[PBEsol] Ca₂GeP₂ in Cmc2₁, no. 36: atomic volume = 21.8 Å³/atom
[r²SCAN] Sc2InAlN4 in Pm, -1% uniaxial strain along [010]: atomic volume = 13.5 Å³/atom
[HSE06] tau-MnAl in P4/mmm (remark: doubtful): atomic volume = 15.2 Å³/atom
[PBEsol] BaAs₃ in C2/m, no. 12, +0.8% (001) biaxial strain: atomic volume = 26.8 Å³/atom